Computed values

| Crystal | Symmetry | System | Method | Remark | Result |
|---|---|---|---|---|---|
| hexagonal Hf4Os2Al3In3 | P-6m2 | periodic 1/1 multilayer | r2SCAN+SOC | - | density of states within about 0.4 eV of the Fermi level 0.567 states/eV per atom |
| orthorhombic ZrTaSiGe3 | Pmm2 | periodic 1/1 multilayer | HISS | - | density of states within about 0.4 eV of the Fermi level 0.317 states/eV per atom |
| hexagonal TiZnGa | P63/mmc | - | DFT (r2SCAN) | - | density of states within about 0.4 eV of the Fermi level 0.417 states/eV per atom; shear modulus (Hill average) 86.43 GPa; Young's modulus (Hill average) 210.2 GPa; elastic constant C11 245.4 GPa; elastic constant C12 81.14 GPa; elastic constant C13 64.63 GPa |
| trigonal HfTiBr3Cl3 | P31m | periodic 3/3 multilayer | r2SCAN+D3(BJ) | - | density of states within about 0.4 eV of the Fermi level 0.415 states/eV per atom |
| Mg4PdPtCu6 | R-3m | 2 + 2 superlattice | vdW-DF2 | - | density of states within about 0.4 eV of the Fermi level 0.311 states/eV per atom |
| TiIr2Cu | P4/mmm | - | WC | doubtful: the average over energy may be far from the value at the Fermi level itself, and can even change the other way | density of states within about 0.4 eV of the Fermi level 0.728 states/eV per atom |
| orthorhombic cobalt monosilicide | Pnma | - | hybrid DFT (HSE06) | - | density of states within about 0.4 eV of the Fermi level 0.220 states/eV per atom |
| B1 zinc sulphide | - | - | DFT (LDA) | - | density of states within about 0.4 eV of the Fermi level 0.301 states/eV per atom |
| tetragonal Zn2SeS | P4/mmm | periodic 3/3 multilayer | DFT-PBEsol | - | density of states within about 0.4 eV of the Fermi level 0.265 states/eV per atom |
| orthorhombic MoWSiGe3 | Amm2 | periodic 1/1 multilayer | SCAN | - | density of states within about 0.4 eV of the Fermi level 0.167 states/eV per atom |
| A15 V3Sn | Pm-3n | - | r2SCAN-L | - | density of states within about 0.4 eV of the Fermi level 1.350 states/eV per atom |
| tetragonal MoV4 | I4/m | - | EV93 | - | density of states within about 0.4 eV of the Fermi level 1.347 states/eV per atom |
| FeAuGa2 | Pmma | - | hybrid DFT (HSE06) | - | density of states within about 0.4 eV of the Fermi level 0.276 states/eV per atom; spin polarisation near the Fermi level -10.70 %; largest spin moment on one atom 2.651 μB |
| orthorhombic Sr2LiAgIn4Sn2 | Aem2 | periodic 2/2 multilayer | DFT-PBEsol | - | density of states within about 0.4 eV of the Fermi level 0.250 states/eV per atom |
| tetragonal Ba2Zn | I4/mmm | - | PBEsol+D3(BJ) | - | density of states within about 0.4 eV of the Fermi level 1.010 states/eV per atom |
| tetragonal LaIrPdSb2 | P4/nmm | - | DFT (r2SCAN) | - | density of states within about 0.4 eV of the Fermi level 0.403 states/eV per atom |
| tetragonal MnPd2Pt2Ni3 | I4mm | periodic 1/1 multilayer | DFT-PBEsol | - | density of states within about 0.4 eV of the Fermi level 1.324 states/eV per atom; spin polarisation near the Fermi level -16.93 %; largest spin moment on one atom 3.498 μB |
| cubic LuLa3O | Pm-3m | - | DFT (r2SCAN) | - | density of states within about 0.4 eV of the Fermi level 0.872 states/eV per atom |
| tetragonal lanthanum dicarbide | I4/mmm | - | r2SCAN-L | - | density of states within about 0.4 eV of the Fermi level 0.344 states/eV per atom |
| tetragonal ScTiGa | P4/nmm | - | WC | - | density of states within about 0.4 eV of the Fermi level 1.170 states/eV per atom; spin polarisation near the Fermi level -1.71 %; largest spin moment on one atom 0.206 μB |
| tetragonal RuInSn | P4/mbm | periodic 1/1 multilayer | AM05 | - | density of states within about 0.4 eV of the Fermi level 0.568 states/eV per atom |
| Cu2As2SeS | P21/c | 2 + 2 superlattice | AM05 | - | density of states within about 0.4 eV of the Fermi level 0.102 states/eV per atom |
| tetragonal TaNbAl6 | P4/mmm | periodic 1/1 multilayer | rSCAN | - | density of states within about 0.4 eV of the Fermi level 0.155 states/eV per atom |
| LaNiSnSi | Cmcm | - | DFT (r2SCAN) | - | density of states within about 0.4 eV of the Fermi level 0.374 states/eV per atom |